Computed values

When CoAuNi (I4mm) is calculated with SCAN+rVV10, the DOS within ~0.2 eV of EF is 0.889 states/eV per atom, the mean Fermi speed is 3.051 10⁵ m/s, the spin polarisation near the Fermi level is -71.94 % and the maximum spin magnetic moment on a single atom is 2.028 Bohr magnetons.